Crystal, Symmetry, Case, Theory, Remark, Result
CaBeSiO4, I-4, -, DD-r2SCANH, -, excess of the least direct gap over the band gap by DD-r2SCANH 0.18 eV
Li2ZnSiTe4, I-42m, -, r2SCAN, -, density 4.43 g/cm³; energy above competing phases 22 meV/atom; cohesive energy 2.91 eV/atom
CdPt3O6, Cmmm, -, r2SCAN, without LO-TO splitting, highest zone-center phonon frequency 690 cm⁻¹
KZnSb, P-6m2, -, HSE06, -, calculated least direct gap 1.40 eV
ScHfGaGe3, Amm2, -, r2SCAN, -, "highest vibration at Γ, without the longitudinal shift 285 cm⁻¹; lowest optical vibration 85 cm⁻¹; frequency of Sc in step with its own copies 225 cm⁻¹"
PrRhSn, P-62m, -, "r2SCAN+rVV10, from the Fermi surface", -, mean plasma frequency 2.88 eV
Pb2OF2, P42/nmc, temperature: 300, Boltzmann equation in r2SCAN, -, "mean width of the phonons, as a share of their frequency, in r2SCAN at 300 K 14.7 %"
Cs2Nb3TcO12, Pmn21, -, DD-r2SCANH with spin-orbit coupling, -, calculated band gap 3.69 eV
TaSiTe, P4/nmm, -, r2SCAN+rVV10, -, formation energy -0.43 eV per atom
CuAl4As3Se2, I-4m2, -, HSE06, -, calculated least direct gap 1.89 eV
lanthanum(III) tungstate, C2/c, -, HSE06, -, calculated band gap 5.35 eV
ThSiSe, I4/mmm, -, r2SCAN+rVV10, -, share of sunlight that a flat surface absorbs 55 %; plasmonic quality −ε1/ε2 at 1064 nm 0.00; reflectance at 1064 nm 62 %; transmittance of daylight through a film 10 nm thick 41 %; contrast of the reflectance between polarisations at 1064 nm 34 points; ratio of the second-greatest to the greatest of the three principal plasma energies 1